Simulation summary

gaseous TaO(NH2)⁻, doublet, anion of: amidooxotantalum by ωB97X-D3(BJ) => stockholder (Hirshfeld) charge on Ta -0.21 e, stockholder (Hirshfeld) charge on O -0.52 e, Hirshfeld group charge q(NH2) of the amido ligand -0.27 e, Hirshfeld spin on Ta 0.99, Hirshfeld spin on O -0.01, Hirshfeld spin population of the amido group 0.01
the fcc Rh(111) / Al-terminated θ-CuAl2(110) junction, listed from the bottom up, matched at 3:1 surface cells, strained by up to 2.6%, close-packed rows parallel by PBEsol + Landauer transport (remark: the same calculation in r2SCAN missed its lab check on sharp joins of pure metals; an idealized interface; its magnetic state is unsure) => specific resistance 1.59 fΩ m², mean electron reflection probability for incidence from the lower Rh 80.3 %, average reflection probability of electrons arriving from the overlying CuAl$_{2}$ 53.9 %, Landauer conductance per unit cross-sectional area 0.4216 ×10¹⁵ S/m²
cubic IrAl (Pm-3m), free-standing (110) nanofilm (thickness 0.64 nm), 3 atomic layers, with 7.9 H atoms/nm² adsorbed in an ordered layer on the top face by DFT (r2SCAN) (remark: this method missed its lab check on elements' work functions) => average work function of the top and bottom surfaces 5.20 eV
aqueous-phase [Hf(NO$_{3}$)(OH)$_{3}$(H$_{2}$O)$_{3}$], capped octahedral, singlet, ligand bound by 1 O; ligand, in any protonation state: nitrate by ωB97M-V/SMD//B3LYP-D4 with no outer waters => Wiberg index of the hafnium–oxygen bond to the ligand 0.31, WBI of the Hf–O(hydroxide) bond 0.78, lowest Wiberg index between hafnium and an aqua ligand 0.31, highest WBI among the Hf–H2O bonds 0.34
orthorhombic Lu$_{5}$Au$_{2}$Te$_{2}$ (Cmce), r2SCAN structure, axes b < c < a by r2SCAN + SOC + Boltzmann transport with a constant mean free path (remark: not checked against measurements; without dispersion, so weakly bound layers or chains may lie too far apart) => orbital magnetoresistance with the field perpendicular to the current (three-axis average, field × mean free path = 100 T nm) 3.1 %, orbital magnetoresistance with the field perpendicular to the current (three-axis average, field × mean free path = 1000 T nm) 94 %, longitudinal orbital MR ratio [ρ(B) − ρ(0)]/ρ(0) at Bℓ = 100 T nm, three-axis mean 1.3 %, longitudinal orbital MR ratio [ρ(B) − ρ(0)]/ρ(0) at Bℓ = 1000 T nm, three-axis mean 25 %
amorphous indium gallium zinc oxide with an atomic ratio of In:Ga:Zn = 3:1:2, O atom (bonded to 2 In and 1 Ga; 3.54 Å from the defect) at interstitial H (charge -1; as a hydroxyl; nearest metals Zn at 2.3 Å, Ga at 2.4 Å, Zn at 2.7 Å, In at 2.8 Å and Ga at 2.8 Å) by DFT (r2SCAN) (remark: such values missed their lab check; a learned potential made the glass; it may ionize in a larger cell; metals trap two of the electrons, and in HSE06 such forms are almost never as stable as charge +1; includes a lasting rearrangement of the glass) => C_Q(¹⁷O) -2.58 MHz, quadrupole asymmetry parameter η 0.88
Ru atom inserted into amorphous AlN, charge 0, mean over cells by HSE06 on r2SCAN geometries (remark: not checked against measurements; a learned potential made the glass; charge or spin leaves the guest in some cells) => migration barrier over 10 Å from the lowest-energy site 3.31 eV
O$_{2}$ as a molecular interstitial in an amorphous oxide with cation composition In:Ga = 1:1, at a site beside a void where it rests at charge 0 as a triplet O2 molecule, with O bonded to In at 2.43 Å, and O bonded to In at 2.42 Å, Fermi level at the conduction band minimum, against O2 gas by HISS (remark: a learned potential made the glass; not checked against measurements, and a related check on crystals missed; without dispersion; one site in one model) => E^f (q = 0) 1.91 eV, E^f (q = -1) 0.47 eV, E^f (q = -2) -0.08 eV
Ga-Zn-O in the amorphous phase (Ga:Zn at. ratio 5:1), Ga atom (neighbours O at 1.85, 1.87, 1.88 and 1.89 Å; nearest metal Ga at 2.89 Å; 3.44 Å from the defect) at an O vacancy (charge +1; the missing O was bonded to 3 Ga; nearest metals Ga at 1.8 Å, Ga at 1.9 Å, Ga at 2.5 Å, Zn at 3.1 Å and Ga at 3.4 Å) by DFT (r2SCAN) (remark: a learned potential made the glass; this form is never the stable one in HSE06) => site-projected s spin magnetisation (PAW sphere) 0.005 electrons, p-orbital spin population in the atom's PAW sphere 0.003 electrons, spin-up minus spin-down d occupation in the atom's PAW sphere 0.001 electrons
an extra Cl atom in amorphous Ti42Si8N50, in one cell, at the most stable site, with nearby atoms Si 2.16, Ti 2.55, Ti 3.09 Å away, without zero-point energy by RPBE on rescaled r2SCAN geometries (remark: not checked against measurements; the glass itself settled at a site, which makes this unsure; a site's energy may be too low, if the glass itself settled; a most stable site has a host atom moved to another place, and a lower one may have been missed; a learned potential made the glass) => absorption energy per atom at the most stable site relative to Cl$_{2}$ gas -1.40 eV
Ru(PF$_{3}$)(ads) → Ru(ads) + PF$_{3}$(ads) on Ru(0001) by harmonic transition-state theory on r2SCAN+rVV10//rev-vdW-DF2 (remark: the same calculation in rev-vdW-DF2 missed its lab check on barriers; a bond is so stretched that an adsorbate may be little more than its pieces; a ligand is bound by another atom than usual) => log10 k$_{fwd}$ (s⁻¹) at 200 °C 7.3, log10 k$_{fwd}$ (s⁻¹) at 300 °C 8.3, log10 k$_{fwd}$ (s⁻¹) at 400 °C 8.9
zinc-blende gallium arsenide, As-on-Ga antisite defect, charge +1, spin 1/2, about Td symmetry, nucleus: As with 4 Ga at 2.45 to 2.46 Å, 3.94 Å from the atom with the most spin, mean of 12 alike by DD-PBE0 on HSE06 geometries => quadrupole coupling constant e²qQ/h of ⁷⁵As 9.37 MHz, integrated spin magnetization in the atom's Voronoi volume 0.010 electrons
aqueous-phase reaction between H$_{2}$O$_{2}$ and SiH(SiH$_{3}$)(OSiH$_{3}$)$_{2}$ forming H$_{2}$O and Si(OH)(SiH$_{3}$)(OSiH$_{3}$)$_{2}$, undissociated molecules at 1 mol/L in pure water, no explicit solvent by r2SCAN-D4/SMD//B3LYP-D4 (remark: checked against only a few measurements) => reaction free energy at 25 °C -446.8 kJ mol⁻¹
gas-phase dissociation Zn(NHMe)2 → Zn(NHMe) + NHMe by PBE0-D3(BJ)//ωB97X-D3(BJ) (remark: not checked against measurements) => bond dissociation energy at 0 K 3.10 eV
unsupported (112) nanosheet comprising 8 cationic layers of t-HfO$_{2}$ (P42/nmc), indexed on a 3.6 × 3.6 × 5.2 Å cell, at +1.5% biaxial strain, bare by HSE06 on r2SCAN+rVV10 geometries (remark: not checked against measurements; it may have no barrier to the lower form; only metastable) => specific surface energy (mean of both faces, relative to the equally strained crystal) 1.64 J/m^2, E − E$_{bulk}$(monoclinic P21/c, unstrained) 645.5 meV per cation, magnitude of the vacuum-level offset between the two faces 0.83 eV
amorphous In-Zn oxide (In:Zn = 1:5), Zn atom (bonded to 4 O; 3.49 Å from the defect) at an O vacancy holding two H (charge +2; as one H on metal and a hydroxyl; the missing O was bonded to 1 In and 3 Zn; nearest metals Zn at 1.9 Å, Zn at 2.2 Å, In at 2.3 Å, Zn at 2.8 Å and Zn at 3.1 Å) by HSE06 on r2SCAN geometries (remark: such values missed their lab check; a learned potential made the glass) => nuclear quadrupole coupling constant C_Q of ⁶⁷Zn 13.9 MHz